DFT results

An O atom (bonded to 2 In and 2 Zn; 2.89 Å from the defect) at interstitial H (charge -1; as H on metal; nearest metals Zn at 1.8 Å, In at 1.9 Å, Zn at 2.7 Å, Ga at 2.7 Å and In at 2.8 Å) in low-density a-InGaZnO4 (ρ = 5.24 g/cm³) was studied in LAK on r2SCAN geometries (remark: such values missed their lab check; a learned potential made the glass; usually not the lowest form at this charge; includes a lasting rearrangement of the glass), where its ¹⁷O quadrupole coupling C_Q (eQV_zz/h) equals 2.08 MHz.